Computed values

crystal, space group, system, method, surface energy [J/m²]
YNi4B, P6/mmm, "(11-22) face, nonmagnetic calculation", r2SCAN, 2.11